Calculated properties

Within r2SCAN+rVV10, the reaction 1/2 Br2(g) → Br(surface) on initially bare NiSi(010), in the setting Pnma, whose b is the shortest axis, after adsorbing 10.6 Br per nm² (1.13 nm² cell) (remark: not checked against measurements; a rebuilt layer, which a real surface needn't reach; the starting surface has a lower form) is found to have a mean reaction energy (from zero up to this coverage) of -1.64 eV and a mean reaction energy (from 7.1 per nm² up to this coverage) of -1.12 eV. the aqueous cleavage of the Si-H bond of SiH(SiH3)2-H (a cluster model of silicon) by water (helped by F⁻) (extra explicit waters: 3, etchant: 1 M, mechanism: associative) was studied in ωB97M-V/C-PCM//B3LYP-D4 (remark: this method missed its lab check), where its Gibbs energy barrier at 25 °C (largest rise from the reactants or any minimum reached first) equals 112.6 kJ/mol and its log10 of the Eyring rate per bond in s⁻¹ (25 °C, 1 mol/L of etchant) equals -6.9. Within r2SCAN+rVV10, the reaction Si-O + H2 → Si-H + H-O of one molecule with one Si-O bond in FSG (SiOF) with 7 at.% F (modeled as Si$_{36}$F$_8$O$_{68}$) (at one 1.62 Å bond picked for a low transition state, with the attacked Si bonded to 1 F and 3 O, and the leaving O to 2 Si at an angle of 122° to the bond, at the transition state) (remark: the glass is a bond-switching model) is found to have an imaginary wavenumber with the rest of the glass held still of 1168 cm-1, a distance from the attacked Si to the leaving O of 1.79 Å, a distance from the attacked Si to the molecule's attacking H of 1.66 Å, a distance from the molecule's attacking H to the transferred H of 1.12 Å and a distance from the leaving O to the transferred H of 1.14 Å. Within r2SCAN+rVV10, a gain peak (mostly the symmetric Si-H stretch of SiH3 bonded to Ge) in the infrared difference spectrum (after less before, reacting groups only, field normal to the surface, 20 cm-1 line width) of the step SiH4(g) → SiH3* + H* (at the two atoms of one dimer (bare Ge and bare Ge)) on Si(001)-(2×1) surface terminated with hydrogen except at the reaction site (in-plane cell area of 2.4 nm²) (remark: not checked against measurements; this method's intensities are noisy on Si and Ge, and weak ones by twofold or more; the product may have lower forms) is found to have an infrared intensity gained (per cell, as that of one line of the same height) of 32 km/mol. Within PBEsol ΔSCF on r2SCAN+rVV10 geometries, a surface W atom (bonded to 10 W, and to Ge of the adsorbate; 0.1 Å above the adsorbate-free surface's top heavy atom) beside reacted GeH4 (split into GeH (on W) and 3 × H (on W)) on adsorbate-free W(110) (areal coverage of 0.88 per square nanometer) (remark: its lab check passed, but had no case like this; other products may be lower) is found to have a core-level W 4f7/2 binding energy (from the Fermi level, calibrated to one measured line) of 31.24 eV and a core-level W 4f7/2 binding-energy shift (relative to the substrate's own line) of -0.16 eV. initially bare bixbyite Y2O3(111), after replacing 1.5 O per nm² by 2 Cl each (1.94 nm² cell) was studied in RPBE//r2SCAN+rVV10, where its shift of the vacuum level from the unmodified surface (against the potential deep in the slab) equals 0.94 eV. interstitial H near the interface of nitrided SiO2 on 4H-SiC(11-20) (3.8 Å into the amorphous SiO2 from interface 2, bonded to 1 N at charge +1, bonded to 1 Si at charge -1) was studied in hybrid DFT (HSE06) (remark: one site in one model; this method missed its lab check), where its isotropic H-1 hyperfine coupling of the atom with the most spin (charge state 0) equals 1459.5 MHz. Within ωB97X-D3(BJ), the reactant complex of the gas-phase reaction HfCp2Cl2 + SiF(OH)(OSiH3)2 → Hf(OSiF(OSiH3)2)CpCl2 + CpH (singlet; second reactant: a molecular model of a silanol beside a fluoride; surface modeled: silica) is found to have an entropy at 298 K and 1 bar relative to the separated reactants of -200.3 J/(mol K) and a total Hirshfeld charge on the first reactant's atoms of 0.10 e. Within r2SCAN+rVV10//rev-vdW-DF2, the dissociation of adsorbed Al(N(CH$_3$)$_2$)(acac) into adsorbed Al(N(CH$_3$)$_2$) and adsorbed acac on the Al/Sc-terminated Al$_3$Sc(111) surface (acac: acetylacetonate) (remark: the same calculation in rev-vdW-DF2 missed its lab check; DFT didn't follow the whole path) is found to have an activation barrier from the adsorbed reactant of 1.09 eV. Within r2SCAN-D4//ωB97X-D3(BJ), the gas-phase dissociative ionization e⁻ + Zr(NMe2)(OH)3 → Zr(NMe2)(OH)2 + OH⁺ + 2 e⁻ (remark: not checked against measurements) is found to have a thermochemical threshold energy at 0 K of 18.17 eV. Iron on the aluminum site (FeAl) in zinc blende AlAs (neutral defect with 5 unpaired electrons, concentration 1 × 10²⁰ cm⁻³) was studied in r2SCAN + T-matrix and Boltzmann transport (remark: this method missed its lab check; leaves out scattering by the defect's spin or reorientation), where its lattice thermal conductivity at 300 K (free paths limited by boundaries to 20 nm) equals 7.98 W/(m K), its lattice thermal conductivity at 300 K (free paths limited by boundaries to 100 nm) equals 18.7 W/(m K) and its lattice thermal conductivity at 300 K (free paths limited by boundaries to 1000 nm) equals 37.1 W/(m K). Within ωB97X-D3(BJ), the vapor-phase conversion of SiBr$_4$ and SiH$_3$ into SiBr$_3$ and SiH$_3$Br by an abstraction mechanism is found to have a reaction entropy at 298 K and 1 bar of 24.2 J/(mol K) and a zero-point contribution to the reaction enthalpy of 8.1 kJ/mol. Within CCSD(T)//ωB97X-D3(BJ) (ωB97X-V for some structures), the oxidative addition reaction Ru(C$_6$H$_6$) + CH$_3$OH → RuH(C$_6$H$_6$)(CH$_3$O) in the gas phase (remark: the same calculation in ωB97M-V missed its lab check on transition metals' reaction enthalpies) is found to have a reaction enthalpy at 298 K of -173.0 kJ/mol. Within r2SCAN+rVV10, the reaction Si-CH3 + HCl → Si-Cl + CH4 of one molecule with one Si-CH3 bond in organosilicate glass (SiCOH) with two methyl groups to three Si (modelled as Si27C18O45H54) (lowest found in a search over such bonds) (remark: this method missed its lab check on reaction energies; the glass is a bond-switching model) is found to have a reaction energy (from the free gas and the empty glass, with the by-product removed to the gas, negative if favourable) of -1.14 eV. Within transition-state theory on r2SCAN+rVV10, the reaction Al-N + H2 → Al-H + H-N of one molecule with one Al-N bond in amorphous-phase AlN (one typical reaction site, bond length 1.97 Å, first shell of the attacked Al: 4 N, of the leaving N: 4 Al at 89°, 107° and 112° to the bond) (remark: not checked against measurements; a learned potential made the glass; other bonds change too; leaves out any barrier to the bond's final parting; no tunnelling or back reaction) is found to have a log10 of the prefactor in s⁻¹ (including the zero-point term, 25 °C) of 13.0, a log10 of the prefactor in s⁻¹ (including the zero-point term, 400 °C) of 12.7 and a log10 of the prefactor in s⁻¹ (including the zero-point term, 900 °C) of 12.5. Within ωB97M-V//ωB97X-D3(BJ), the gas-phase reaction Hf(N(CH3)2)3Cp + cyclo[NHSiH2NHSiH2] → Hf(cyclo[NSiH2NHSiH2])(N(CH3)2)2Cp + HN(CH3)2 (second reactant: a molecular model of a silazane ring of two Si; surface modeled: silicon nitride) (remark: not checked against measurements; a structure keeps a stray imaginary mode) is found to have an activation enthalpy at 298 K (from separated reactants, singlet path) of 7.1 kJ/mol. free-standing 2H-MoSe$_2$ monolayer with an adsorbed Al atom was studied in dielectric-dependent range-separated hybrid r2SCAN (remark: the defect holds the carrier little better than the perfect sheet does; a charge is only barely stable; such values missed their lab check), where its transition level above valence band (0/-1) equals 2.36 eV, its transition level below conduction band (0/-1) equals 0.08 eV and its transition level relative to the vacuum level (0/-1) equals -3.63 eV. An O atom (bonded to 1 In, 1 Ga and 1 Zn at 1.88 to 2.09 Å) in amorphous oxide with a metal composition of In:Ga:Zn = 2:1:2 (quenched sample no. 1, free of defects) was studied in DFT (r2SCAN) (remark: such values missed their lab check; a learned potential made the glass), where its quadrupole coupling C_Q of ¹⁷O equals 4.30 MHz and its field-gradient asymmetry η equals 0.59. The reaction Ru(tmm)(CO)3 → Ru(tmm)(CO)2* + CO (Ru(tmm)(CO)3 = tricarbonyl(trimethylenemethane)ruthenium) at a full inhibitor layer of bis(dimethylamino)dimethylsilane (bound by SiMe2(NMe2)2 + H* → SiC4H12N* + C2H7N; 2.0 per nm²) on (0001) surface of β-Si$_3$N$_4$ with 6.0 OH and 6.0 NH groups per square nanometre (A = 1.50 nm² per cell) was studied in ωB97M-V//r2SCAN+rVV10 (remark: not checked against measurements; from a constrained structure, not a true saddle; the slab has a lower form), where its transition-state energy (relative to the separated reactants) equals 2.90 eV, its activation barrier (from the adsorbed state) equals 3.32 eV and its shift of the transition-state energy by the inhibitor (inhibited less uninhibited surface, each at its best site) equals 1.86 eV. a near-interface Zn vacancy in an a-HfO$_2$/a-InGaZn$_4$O$_7$ stack (in the amorphous InGaZn$_4$O$_7$, 2.2 Å away from interface 1) was studied in HISS (remark: one site in one model; shallow levels aren't counted; the defect moves or rebonds away from this site; includes a wider rearrangement of the stack), where its stable charge with the Fermi level at the VBM of amorphous InGaZn4O7 equals 2 e and its stable charge with the Fermi level at the CBM of amorphous InGaZn4O7 equals -2 e. Within r2SCAN with semicore states, an O atom (bonded to 1 In and 3 Zn at 2.04 to 2.12 Å) in amorphous oxide with a metal composition of In:Ga:Zn = 5:1:3 (quenched sample no. 3, free of defects) (remark: such values missed their lab check; a learned potential made the glass) is found to have a quadrupole coupling C_Q of ¹⁷O of 2.16 MHz. dissociative electron capture by gaseous TiHF to give TiH⁻ and atomic fluorine was studied in r2SCAN-D4//ωB97X-D3(BJ) (remark: not checked against measurements), where its thermochemical threshold energy at 0 K equals 5.78 eV. One NH3 molecule in low-density non-crystalline SiO$_2$ (at the bottleneck of one simulation cell, centered 2.79 Å from the nearest atom of the unperturbed glass, shortest guest–host contact H···O 2.28 Å) was studied in transition-state theory on r2SCAN+rVV10 (remark: not checked against measurements; the glass is a bond-switching model; what the saddle joins is unconfirmed; the top is approximate, as no saddle converged; uncertain by an order of magnitude or more; a real film may be far more permeable), where its log10 of the permeability in mol/(m s Pa) (that cell's, dilute gas, 200 °C) equals -12.8, its log10 of the permeability in mol/(m s Pa) (that cell's, dilute gas, 400 °C) equals -13.2 and its log10 of the permeability in mol/(m s Pa) (that cell's, dilute gas, 900 °C) equals -13.4. gaseous Ni(CO)4 (name: tetracarbonylnickel) was studied in ωB97M-V without VV10//ωB97X-D3(BJ) (remark: not checked against measurements), where its mean static electronic polarizability equals 12.9 Å³.